First-principles data

Kwant, on bands from HSE06 with spin-orbit coupling run on Ga₂ZnSiAs₄ (I4̄), donors: 5, acceptors: 5, bias: 0.3 finished: tunnelling current at a reverse bias of 0.3 V = 4.4 log₁₀ of A/cm², tunnelling resistance at zero bias = -4.1 log₁₀ of Ω cm², peak forward tunnelling current = 2.4 log₁₀ of A/cm²